DFT results

crystal  case  theory  remark  result
rutile tin(IV) oxide  rhenium atom occupying a tin lattice site, total spin moment of 1 μB in the +2 charge state and 2 μB in the +1 charge state  DD-r²SCAN  such values missed their lab check  reorganisation energy λ for q = +2, starting at the q = +1 equilibrium geometry 0.92 eV; Huang–Rhys factor on the q = +2 potential energy surface, starting from the q = +1 structure 16; effective phonon energy at charge +2, +2/+1 configuration coordinate 51 meV; reorganisation energy λ for q = +1, starting at the q = +2 equilibrium geometry 0.88 eV; Huang–Rhys factor on the q = +1 potential energy surface, starting from the q = +2 structure 16; effective phonon energy at charge +1, +2/+1 configuration coordinate 50 meV
the aqueous equilibrium [Cr(C2H3O2)(H2O)5]²⁺ ⇌ [Cr(C2H3O2)(OH)(H2O)4]⁺ + H⁺  ligand, in any protonation state: acetate  r²SCAN-D4/SMD//B3LYP-D4 with 12 explicit outer waters  the same calculation in ωB97M-V/SMD missed its lab check; the method's mean absolute error on like measurements is 2.6 log units  dissociation constant (pKa, 25 °C) 1.9
clean β-Si3N4(0001) surface  N atom (in H6NSi3; bonded to 3 Si) of reacted trisilylamine (split into H6NSi3 (on N and Si) and 3 × H (on Si)), adsorption density 0.67 nm⁻²  r²SCAN+rVV10  the surface is metastable, as it has a lower form; other products may be lower  shortest N–Si bond length 1.72 Å; N-Si bond length (max) 1.76 Å; height relative to the topmost heavy atom of the surface before adsorption 1.4 Å
hydroxylated hexagonal (wurtzite) ZnO(10-10) with terminal OH at 3.0, bridging OH at 3.0 and H2O at 3.0 per nm²  surface O atom (bonded to 3 Zn, and to B of the adsorbate; 1.5 Å below the adsorbate-free surface's top heavy atom) beside the adsorbed product of the step O-H* + BCl3 → O-BCl2* + HCl, adsorption density 0.75 nm⁻²  PBEsol ΔSCF on r²SCAN+rVV10 geometries  its lab check passed, but had no case like this; the product may have lower forms  O 1s binding energy (referenced to the vacuum level of the adsorbate-free surface, calibrated to one measured line) 536.27 eV; oxygen 1s core-electron binding energy shift (ΔCEBE) from the same level in the substrate 1.22 eV
single Ti adatom on bare C54-TiSi2(001)  -  rev-vdW-DF2  the same calculation in r2SCAN+rVV10 missed its lab check on barriers; the adatom is only metastable, as it can enter the surface; the adatom is metastable, as it's lower once it enters or rearranges the surface; it may sink or react before it hops; probably depends on the cell's size; the thin slab distorts; the surface is metastable, as it has a lower form  Ed (hopping, easiest direction) 0.357 eV
reaction Rh(C2H4)2(Cp)* → Rh(C2H4)(Cp)* + C2H4* on Rh(100)  -  r²SCAN+rVV10//rev-vdW-DF2  the same calculation in rev-vdW-DF2 missed its lab check; an adsorbate's ring lies on the surface, and has nearly left its metal; an earlier saddle may be higher  Ea from the adsorbed reactant 0.01 eV
amorphous Ga2O3  Ga atom (bonded to 4 O; 3.53 Å from the defect) at an O vacancy (charge +2; the missing O was bonded to 3 Ga; nearest metals Ga at 1.6 Å, Ga at 2.1 Å, Ga at 2.2 Å, Ga at 3.1 Å and Ga at 3.3 Å)  HSE06 on r²SCAN geometries  such values missed their lab check; a learned potential made the glass; includes a lasting rearrangement of the glass  ⁷¹Ga quadrupolar coupling constant C_Q -8.1 MHz
polar Pca2₁ ZrO2 with cation-site fractions of 6.25% Mg and 12.5% Nb  zero stress, one Zr26Nb4Mg2O64 special quasirandom structure (SQS)  PBEsol  not checked against measurements  BH 189 GPa; GH 96 GPa
hydroxylated α-Al2O3(0001), with 15.3 bridging OH per nm²  reaction O-H* + VCl4 → O-VCl3* + HCl (first ligand exchange), 1.37 nm² cell  rev-vdW-DF2//r²SCAN+rVV10  not checked against measurements  energy of reaction from isolated reactants to isolated products, at the best site identified -1.24 eV
Si_Sn in a puckered SnS single layer without substrate  -  HSE06  the same atoms are lower as another defect; such values missed their lab check  (2+/1+) charge transition level above the VBM 0.21 eV; (2+/1+) charge transition level below the CBM 2.02 eV; position of the +2/+1 defect transition level relative to E_vac -5.00 eV; (1+/0) charge transition level above the VBM 0.66 eV; (1+/0) charge transition level below the CBM 1.57 eV; position of the +1/0 defect transition level relative to E_vac -4.55 eV
H diffusion along the [1-100] symmetric tilt boundary with a (11-23) boundary plane in hcp Ru  -  RPBE  the same calculation in r2SCAN missed its lab check  segregation energy relative to the most stable site in bulk Ru (negative = favourable) -0.19 eV
hexagonal lanthanum oxide  Cr_La center, M_tot = 2 μ_B at q = +1, M_tot = 3 μ_B at q = 0  HISS  such barriers missed their lab check, and real ones can be far lower  Marcus-theory energy barrier to electron capture, initial charge +1 0.17 eV